At the DFT-r2SCAN level, the (111) facet of ScZn$_{3}$ (Pm-3m, No. 221) shows a work function of 3.64 eV. At the DFT-r2SCAN level, the (201) surface of Ta2IrB2 (P4/mbm) shows a work function of 4.62 eV. At the DFT-r2SCAN level, the (0001) surface of KSc3Te4 (R-3m) shows a work function of 1.65 eV. At the DFT-r2SCAN level, the (21-30) facet of Ag$_{3}$Au$_{2}$Rb (P6/mmm, No. 191) shows a work function of 3.21 eV. At the DFT-r2SCAN level, the (11-22) facet of As$_{3}$NNb$_{4}$ (P6$_{3}$/mmc, No. 194) shows a work function of 4.15 eV. According to r²SCAN+rVV10, the (011) facet of CsCuScTe$_{3}$ (Cmcm, No. 63) has a work function of 5.14 eV. According to r²SCAN+rVV10, the (031) surface of Bi2As (Imma) has a work function of 4.35 eV. According to DFT-r2SCAN, the (101) surface of MnIn (P4/mmm) has a work function of 4.26 eV. According to DFT-r2SCAN, the (112) surface of Ba4LaO4 (I4/m) has a work function of 2.05 eV. According to DFT-r2SCAN, the (111) facet of Ga$_{2}$InLi (P4/mmm, No. 123) has a work function of 3.99 eV. According to DFT-r2SCAN, the (031) surface of Co2Pt (Immm) has a work function of 5.06 eV. According to DFT-r2SCAN, the (112) facet of CuNiP$_{2}$Sr (I-4m2, No. 119) (no spin) has a work function of 3.50 eV. According to r²SCAN+rVV10, the (001) facet of S$_{2}$Sc$_{4}$Se$_{3}$ (C2/m, No. 12) has a work function of 3.94 eV. At the DFT-r2SCAN level, the (1-14) facet of Lu$_{4}$S$_{11}$Sc$_{9}$Si$_{2}$ (P-1, No. 2) shows a work function of 2.85 eV. According to DFT-r2SCAN, the (10-1) facet of Ni$_{3}$Rh$_{8}$ (C2/m, No. 12) has a work function of 4.56 eV. According to r²SCAN+rVV10, the (114) facet of PbTe$_{3}$ (P4/mmm, No. 123) has a work function of 4.70 eV. According to DFT-r2SCAN, the (010) facet of C$_{2}$Hf$_{3}$N (Immm, No. 71) has a work function of 3.00 eV. At the DFT-r2SCAN level, the (10-10) facet of Cu$_{5}$FeS$_{9}$Zn$_{3}$ (P31m, No. 157) shows a work function of 5.95 eV. According to DFT-r2SCAN, the (110) surface of AlV2O6 (P42/mnm) has a work function of 6.20 eV. At the DFT-r2SCAN level, the (010) facet of GeTi$_{3}$ (Cmcm, No. 63) shows a work function of 4.31 eV. At the DFT-r2SCAN level, the (211) facet of Fe$_{3}$Ge (Pm-3m, No. 221) shows a work function of 4.46 eV. At the DFT-r2SCAN level, the (001) facet of ScNb$_{4}$C$_{4}$H (I4/m, No. 87) shows a work function of 3.41 eV. According to DFT-r2SCAN, a Ge2 Nd1 Ni1(1 1 1) slab (No. 63) (treated as non-magnetic) has a work function of 4.04 eV. At the DFT-r2SCAN level, the (103) facet of CaCuNiP$_{2}$ (P4/nmm, No. 129) (no spin) shows a work function of 3.86 eV.